DFT results

MACE-MPA-0 (machine-learned potential) predicts that ScAlN2 [Imma] has a heat of formation of -1.5 eV per atom.

SevenNet-0 (machine-learned potential) gives BInN2 [P3m1] a heat of formation of 0.1 eV per atom.

r²SCAN+D3(BJ) predicts that CGeSn2 [P3m1] has a heat of formation of 0.6 eV per atom.

DFT (PBEsol) predicts that a 2D sheet of ordered W0.5Mo0.5SeTe (remark: doubtful: it includes the strain energy of another functional's geometry) has a heat of formation of -0.4 eV per atom.

PET-OMat-S (machine-learned potential) predicts that ordered In1.5Ga0.5SbBi [Cm] has a heat of formation of 0.0 eV per atom.

revPBE gives ordered Zn0.25Cd0.75O [Pm-3m] a heat of formation of -1.0 eV per atom.

MACE-MPA-0 (machine-learned potential) gives yttrium indium oxide (YIn3O6) [R3] a heat of formation of -2.2 eV per atom.

r²SCAN+rVV10 gives beryllium hafnium silicide (BeHfSi) [P63/mmc] (remark: doubtful: it includes the strain energy of another functional's geometry) a heat of formation of -0.7 eV per atom.

DFT-LDA gives olivine-type AsFeLiO4 (remark: not the ground state; doubtful: it includes the strain energy of another functional's geometry) a heat of formation of -1.6 eV per atom.

PET-OMAD-S (machine-learned potential) predicts that Ba2Sn [Pnma] has a heat of formation of -0.6 eV per atom.

DFT (PBE) gives ordered Hf0.25Zr0.25Ti0.5Si [Pmmm] (remark: doubtful: it includes the strain energy of another functional's geometry) a heat of formation of -0.5 eV per atom.

SevenNet-0 (machine-learned potential) gives HfTa3C4 [Pm-3m] a heat of formation of -0.8 eV per atom.

DFT-LDA gives PbSSeSn [Pmm2] (remark: doubtful: it includes the strain energy of another functional's geometry) a heat of formation of -0.6 eV per atom.

PBEsol+D3(BJ) predicts that Cu6S4SeTe [P3m1] (remark: doubtful: it includes the strain energy of another functional's geometry) has a heat of formation of -0.1 eV per atom.

rev-vdW-DF2 predicts that Ga2Ge2Te5 [P-3m1] has a heat of formation of -0.1 eV per atom.

rVV10 gives ordered WSe0.5Te1.5 [P-3m1] a heat of formation of -0.1 eV per atom.